{"formula": "α-cristobalite SiO2(101) with 4.9 single silanols per nm²", "case": "band of the C-H stretch of CH bonded to two C and Hf (5 modes per cell) at the reacting site before the step O-Hf(C5H5)(NMe2)2* → O-HfH(C5H5)(NMe2)* + MeN=CH2 (earlier: HfCp(NMe2)3 binds at O-H and loses NMe2 as HNMe2), 1.6 nm² cell", "xc": "r2SCAN+rVV10", "remark": "such values missed their lab check in r2SCAN+rVV10", "intensity-weighted mean harmonic frequency [cm-1]": 3227, "anharmonic wavenumber ν̃_anh (Morse approximation) [cm-1]": 3102, "harmonic band position after H → D exchange [cm-1]": 2397}
{"formula": "clean GaN(0001)-2×2 with Ga adatoms", "case": "band of the symmetric stretch of H bonded to two Ga (mixed with the antisymmetric stretch of H bonded to two Ga; one mode per cell) at the reacting site after the step H2O(g) → OH* + H* (at an adatom and the nearest rest atom (bare Ga and bare Ga)), 1.0 nm² cell", "xc": "rev-vdW-DF2", "remark": "the product may have lower forms", "harmonic frequency [cm-1]": 944}
{"formula": "otherwise H-passivated (110) surface of Si", "case": "band of the antisymmetric Si-H stretch of SiH3 bonded to Ge (2 modes per cell) at the reacting site after the step Si2H6(g) → SiH3* + SiH3* (at two bonded surface atoms (bare Ge and bare Ge)), 1.3 nm² surface cell", "xc": "rev-vdW-DF2", "remark": "the product may have lower forms", "intensity-weighted mean harmonic frequency [cm-1]": 2136}
{"formula": "hydroxylated monoclinic HfO2(-111), with 2.3 terminal OH, 2.3 bridging OH and 2.3 H2O per nm²", "case": "band of the wag of OH2 bonded to Hf (mixed with the rock of OH2 bonded to Hf; bend of OH bonded to two Hf; the lower in wavenumber of 2 such; one mode per cell), 1.3 nm² cell", "xc": "r2SCAN+rVV10", "remark": "such values missed their lab check in r2SCAN+rVV10", "harmonic frequency [cm-1]": 723, "harmonic band position after H → D exchange [cm-1]": 533}
{"formula": "α-Al2O3", "sg": "R-3c", "case": "La on Al's site next to interstitial H, charge -1, C1 symmetry, local vibrational mode: the 3rd highest of 3", "xc": "HSE06 at r2SCAN's lattice", "harmonic wavenumber for a supercell of 80 lattice sites with single-k-point sampling [cm-1]": 1209}
{"formula": "gaseous GeHI", "case": "name: iodogermylene", "xc": "ωB97X-D3(BJ)", "harm. freq. (mode 1/3, ascending) [cm-1]": 260, "harm. freq. (mode 2/3, ascending) [cm-1]": 699, "harm. freq. (mode 3/3, ascending) [cm-1]": 1966}
{"formula": "H-passivated diamond(111) with a single H on each top-layer C", "case": "band of the symmetric C-H stretch of CH3 bonded to Si (3 modes per cell) at the reacting site after the step C-H* + SiMe3(NMe2) → C-SiMe3* + HNMe2, 0.9 nm² surface cell", "xc": "DFT (PBEsol)", "remark": "the product may have lower forms", "intensity-weighted mean harmonic frequency [cm-1]": 2934}
{"formula": "β-gallia", "sg": "C2/m", "case": "nearest-neighbor Hᵢ–Oᵢ pair, charge +1, at a 3-fold site of O, C1 symmetry, local vibrational mode: the 4th highest of 4, a bend or wag of H across its bond to O", "xc": "DFT (r2SCAN)", "harmonic vibrational frequency [cm-1]": 956, "harmonic vibrational frequency with ¹⁸O substituted for ¹⁶O at an O site 1.01 Å from the defect H atom [cm-1]": 951}
{"formula": "gaseous ICl3", "case": "name: iodine trichloride", "xc": "ωB97X-D3(BJ)", "harm. freq. (mode 1/6, ascending) [cm-1]": 116, "harm. freq. (mode 2/6, ascending) [cm-1]": 122, "harm. freq. (mode 3/6, ascending) [cm-1]": 174, "harm. freq. (mode 4/6, ascending) [cm-1]": 316, "harm. freq. (mode 5/6, ascending) [cm-1]": 339, "harm. freq. (mode 6/6, ascending) [cm-1]": 409}
{"formula": "zinc(II) oxide (ZnO)", "case": "nearest-neighbor Mg_Zn–Hᵢ pair, charge +1, Cs symmetry, local vibrational mode: the 3rd highest of 7 found about its light atoms, a bend or wag of H across its bond to O", "xc": "PBEsol at r2SCAN's lattice", "harmonic vibrational frequency [cm-1]": 627}
{"formula": "(0001)-oriented β-Si₃N₄ with 6.0 NH₂ and 6.0 NH surface species per nm²", "case": "band of the rock of NH2 bonded to Si (the higher in wavenumber of 2 such; 5 modes per cell) at the reacting site after the step N-MoF5* + N2H4 → N-MoF4(NHNH2)* + HF (earlier: MoF6 binds at N-H and loses F as HF; one surface proton had also moved), 1.5 nm² surface cell", "xc": "DFT (PBEsol)", "remark": "such values missed their lab check in r2SCAN+rVV10; the product may have lower forms; less sure, as it couples to atoms that were held", "intensity-weighted mean harmonic frequency [cm-1]": 851}
{"formula": "amorphous InGaZnO4 with 6.9 OH per nm²", "case": "band of the Ga-O stretch of OH bonded to Ga (the higher in wavenumber of 2 such; one mode per cell), 1.2 nm² cell", "xc": "rev-vdW-DF2", "remark": "such values missed their lab check in r2SCAN+rVV10; one small patch, and a learned potential made the glass", "harmonic frequency [cm-1]": 640}
{"formula": "(10-10) surface of AlN with one NH₂ group bonded to each outermost aluminum and one hydrogen atom to each outermost nitrogen", "case": "band of the symmetric C-H stretch of CH3 bonded to N (one mode per cell) at the reacting site after the step N-H* + Hf(NEtMe)4 → N-Hf(NEtMe)3* + HNEtMe, 0.9 nm² surface cell", "xc": "DFT (PBEsol)", "remark": "the product may have lower forms", "harmonic frequency [cm-1]": 2835}
{"formula": "otherwise H-passivated (110) surface of Ge", "case": "band of the rock of GeH3 bonded to Ge (2 modes per cell) at the reacting site before the step GeH3* → GeH* + H2(g) (at two bonded surface atoms (Ge-GeH3 and Ge-H)), 1.4 nm² surface cell", "xc": "DFT (PBEsol)", "intensity-weighted mean harmonic frequency [cm-1]": 433}
{"formula": "gaseous PFCl2⁺", "case": "doublet, cation of: dichlorofluorophosphine", "xc": "ωB97X-D3(BJ)", "harm. freq. (mode 1/6, ascending) [cm-1]": 203, "harm. freq. (mode 2/6, ascending) [cm-1]": 284, "harm. freq. (mode 3/6, ascending) [cm-1]": 334, "harm. freq. (mode 4/6, ascending) [cm-1]": 574, "harm. freq. (mode 5/6, ascending) [cm-1]": 703, "harm. freq. (mode 6/6, ascending) [cm-1]": 1003}
{"formula": "2H-tungsten(IV) selenide", "sg": "P6₃/mmc", "case": "nearest-neighbor N_Se–Nb_W pair, 2H polytype, at the measured lattice, charge 0, Cs symmetry, local vibrational mode: the 2nd highest of 3, mainly a stretch of Nb-N", "xc": "DFT (PBEsol)", "harmonic vibrational frequency [cm-1]": 578}